First-principles data

1. Os₂P₃C (Pmn2₁), under an applied pressure of 8 GPa: r2SCAN density of states N(E) averaged over approximately EF ± 0.4 eV 0.288 states/eV per atom